Simulation summary

amorphous InGaZnO4 (cooled at 3 K/ps), O atom (bonded to 1 In, 1 Ga and 1 Zn; 2.39 Å from the defect) at an O vacancy holding one H (charge -1; as H on metal; the missing O was bonded to 2 Ga and 2 Zn; nearest metals Zn at 1.3 Å, Zn at 1.6 Å, Ga at 2.3 Å, In at 2.8 Å and Ga at 3.2 Å) / r2SCAN (remark: not checked against measurements; a learned potential made the glass; it may ionize in a larger cell; metals trap two of the electrons, and in HSE06 such forms are almost never as stable as charge +1; without the cell's charged background, about 0.2 eV higher per unit of positive charge; with the core hole its sign may differ) / initial-state O 1s binding-energy shift (relative to its element's mean in the defect-free film): 0.29 eV / initial-state O 1s binding-energy shift (relative to the same atom without the defect): 0.30 eV